Simulation summary

We ran LDA on Li2LuCl5 [#87] (-0.75% uniaxial strain along [110]) and found that its strain energy E_s is 0.147 meV/atom and its σ_uniaxial (tensile > 0) is -0.223 GPa.

When MnFe3 [#166] (+1% biaxial strain in the (11-20) plane, other dimensions held) is calculated with PBEsol (remark: doubtful), the strain energy E_s is 3.673 meV/atom.

We ran PBEsol on ScGaInAlO6 [#8] (+0.8% uniaxial strain along [010]) and found that its strain energy E_s is 0.520 meV/atom and its σ_uniaxial (tensile > 0) is 1.917 GPa.

When BN [#42] (-1% uniaxial strain along [010]) is calculated with LDA, the strain energy E_s is 0.213 meV/atom, the σ_uniaxial (tensile > 0) is -0.328 GPa and the direction-averaged hole mass m_h (harmonic mean) is 0.893 mₑ.

We ran PET-MAD-S 1.6 (machine-learned potential) on Sc2InN3 [P-3m1] (-1.2% biaxial strain in the (0001) plane) and found that its strain energy E_s is 4.953 meV/atom and its mean in-plane stress σ_∥ (positive = tensile) is -5.780 GPa.

We ran PBE+D3(BJ) on Zr2Br3Cl5 [P1] (+2% biaxial strain in the (001) plane) and found that its strain energy E_s is 1.414 meV/atom and its mean in-plane stress σ_∥ (positive = tensile) is 0.444 GPa.

We ran rigid-ion Morse (force field) on tetragonal CaTiO3 perovskite (+2% biaxial strain in the (001) plane) and found that its strain energy E_s is 7.352 meV/atom and its mean in-plane stress σ_∥ (positive = tensile) is 5.063 GPa.

When InGa5P6 [#8] (+1.2% shear strain between [100] and [001]) is calculated with GFN1-xTB (tight binding), the strain energy E_s is 0.324 meV/atom and the shear stress is 0.375 GPa.

When TiVO4 [P-421m] (+3% uniaxial strain along [110], other dimensions held) is calculated with SevenNet-l3i5 (machine-learned potential), the strain energy E_s is 11.05 meV/atom and the σ_uniaxial (tensile > 0) is 10.23 GPa.

We ran r2SCAN on HfNbCr2Mo4 [#123] (-1% uniaxial strain along [001]) and found that its strain energy E_s is 1.463 meV/atom and its σ_uniaxial (tensile > 0) is -3.053 GPa.

When Fe3GaO6 [#146] (-1% biaxial strain in the (0001) plane) is calculated with MACE-MPA-0 (machine-learned potential), the strain energy E_s is 1.963 meV/atom and the mean in-plane stress σ_∥ (positive = tensile) is -2.943 GPa.

When CoNiZnSn [P4mm] (+1.2% biaxial strain in the (001) plane) is calculated with PET-OMat-S (machine-learned potential), the strain energy E_s is 1.871 meV/atom and the mean in-plane stress σ_∥ (positive = tensile) is 1.857 GPa.

When TiNi [P4/nmm] (+2% biaxial strain in the (001) plane) is calculated with r2SCAN (remark: doubtful: it includes the strain energy of another functional's geometry), the strain energy E_s is 1.521 meV/atom.

We ran SevenNet-0 (machine-learned potential) on Nb2O5 [#25] (+1% biaxial strain in the (010) plane, other dimensions held) (remark: doubtful) and found that its strain energy E_s is 4.102 meV/atom and its mean in-plane stress σ_∥ (positive = tensile) is 5.001 GPa.

When Cr3Fe3Sn2 [P-6m2] (+2% uniaxial strain along [0001], other dimensions held) is calculated with PET-OMat-S (machine-learned potential), the strain energy E_s is 4.081 meV/atom and the σ_uniaxial (tensile > 0) is 4.497 GPa.

We ran LDA on CuPt-type In0.5Al0.5P (+2.25% uniaxial strain along [11-20], other dimensions held) (remark: doubtful: it includes the strain energy of another functional's geometry) and found that its strain energy E_s is 16.81 meV/atom.

We ran PBE+D3(BJ) on Se [P3121] (+2% uniaxial strain along [0001], other dimensions held) and found that its strain energy E_s is 2.364 meV/atom and its σ_uniaxial (tensile > 0) is 1.987 GPa.

When an ultrathin sheet of Hf3Se5Te (+0.8% uniaxial strain along a shortest lattice vector) is calculated with PET-OMAD-S (machine-learned potential), the strain energy E_s is 0.437 meV/atom and the σ_2D (uniaxial, tensile positive) is 0.443 N/m.

We ran MACE-MPA-0 (machine-learned potential) on SnSi2O6 [C2] (+2% uniaxial strain along [001]) and found that its strain energy E_s is 1.214 meV/atom and its σ_uniaxial (tensile > 0) is 1.323 GPa.

When Mo3Mn3IrPt [#6] (+1.5% biaxial strain in the (001) plane) is calculated with PET-OMat-S (machine-learned potential), the strain energy E_s is 7.079 meV/atom and the mean in-plane stress σ_∥ (positive = tensile) is 4.616 GPa.

We ran PBE+D3(BJ) on PbBi6Te10 [#166] (-1.5% biaxial strain in the (0001) plane) and found that its strain energy E_s is 3.320 meV/atom and its mean in-plane stress σ_∥ (positive = tensile) is -1.005 GPa.

When ordered AlP0.5As0.25Sb0.25 [#25] (+3% uniaxial strain along [001], other dimensions held) is calculated with SevenNet-0 (machine-learned potential), the strain energy E_s is 7.180 meV/atom and the σ_uniaxial (tensile > 0) is 3.241 GPa.

When GeSi2N4 [P21/m] (-1% biaxial strain in the (001) plane) is calculated with PBE, the strain energy E_s is 2.967 meV/atom and the mean in-plane stress σ_∥ (positive = tensile) is -4.167 GPa.

We ran PBEsol on SrPbZr2O6 [#25] (+1% uniaxial strain along [010]) and found that its strain energy E_s is 0.824 meV/atom and its σ_uniaxial (tensile > 0) is 2.030 GPa.

We ran MACE-MPA-0 (machine-learned potential) on Cu3Au3Sn2 [P-6m2] (+1.6% biaxial strain in the (10-10) plane) and found that its strain energy E_s is 0.934 meV/atom and its mean in-plane stress σ_∥ (positive = tensile) is 0.553 GPa.

When rocksalt NdS (+2.4% uniaxial strain along [001], other dimensions held) is calculated with CHGNet 0.3.0 (machine-learned potential), the strain energy E_s is 5.689 meV/atom and the σ_uniaxial (tensile > 0) is 3.026 GPa.

When tetragonal PbTiO3 [P4mm] (-0.8% uniaxial strain along [001]) is calculated with PW91, the strain energy E_s is 0.102 meV/atom and the σ_uniaxial (tensile > 0) is -0.215 GPa.

We ran PET-MAD-S 1.6 (machine-learned potential) on sphalerite (ZnS) (+2% uniaxial strain along [111], other dimensions held) and found that its strain energy E_s is 3.283 meV/atom and its σ_uniaxial (tensile > 0) is 2.663 GPa.

When GeSnBr2I2 [R3m] (+1.2% uniaxial strain along [1-100]) is calculated with rev-vdW-DF2, the strain energy E_s is 0.394 meV/atom and the σ_uniaxial (tensile > 0) is 0.328 GPa.

When MgZn2O3 [#44] (-1.2% uniaxial strain along [001]) is calculated with vdW-DF2, the strain energy E_s is 0.391 meV/atom and the σ_uniaxial (tensile > 0) is -0.694 GPa.

When ordered Sc0.5In0.5N [#166] (+3.6% biaxial strain in the (0001) plane, other dimensions held) is calculated with PBE, the strain energy E_s is 41.32 meV/atom and the mean in-plane stress σ_∥ (positive = tensile) is 13.59 GPa.

We ran CHGNet 0.3.0 (machine-learned potential) on ordered Mg0.2Zn0.8S [#160] (-1.2% uniaxial strain along [11-20]) and found that its strain energy E_s is 0.600 meV/atom and its σ_uniaxial (tensile > 0) is -0.750 GPa.